compound, symmetry, system, functional, refractive index at 589 nm with excitons
Mg6GeO8, No. 225, "+1.6% biaxial strain in the (001) plane, other dimensions held", HSE06+BSE, 1.831